Simulation summary

According to r2SCAN+rVV10, Y$_2$SnTe in No. 123 has a magnetic moment of 0.00 μ_B/atom. At the r2SCAN level, NaPd$_6$PuO$_8$ in No. 200 shows a magnetic moment of 0.27 μ_B/atom. At the HSE06+D3 level, PbSb4S7 in P-3m1 shows a magnetic moment of 0.00 μ_B/atom. According to HSEsol, In$_2$TeSe in No. 160 has a magnetic moment of 0.00 μ_B/atom. At the r2SCANh level, Al$_8$SbAs$_7$ in No. 216 shows a magnetic moment of 0.00 μ_B/atom. At the r2SCAN+U level, TiGe2O6 in P42/mnm shows a magnetic moment of 0.00 μ_B/atom. At the HSE06+D3 level, AgScS$_2$ in No. 160 shows a magnetic moment of 0.00 μ_B/atom. According to r2SCAN, TaO(PO4) in Pnma has a magnetic moment of 0.00 μ_B/atom. According to r2SCANh, Ba2InNbO6 in Fm-3m has a magnetic moment of 0.00 μ_B/atom. At the r2SCAN+rVV10 level, Mg$_7$Sn$_4$ in No. 71 shows a magnetic moment of 0.00 μ_B/atom. At the r2SCAN+rVV10 level, SrAsBr in No. 129 shows a magnetic moment of 0.00 μ_B/atom. According to HSE06, HfTiO4 in P-1 has a magnetic moment of 0.00 μ_B/atom. At the r2SCAN+U level, lithium nickel oxide in No. 12 (remark: the magnetic order is undecided) shows a magnetic moment of 0.00 μ_B/atom. At the r2SCAN level, Ti$_6$Rh$_7$Al$_{16}$ in No. 225 (remark: the magnetic order is undecided) shows a magnetic moment of 0.02 μ_B/atom. At the r2SCAN+rVV10 level, Cu$_2$ZnSnTe$_2$S$_2$ in No. 5 shows a magnetic moment of 0.00 μ_B/atom. At the r2SCAN+rVV10 level, AuIn$_3$O$_6$ in No. 2 shows a magnetic moment of 0.00 μ_B/atom.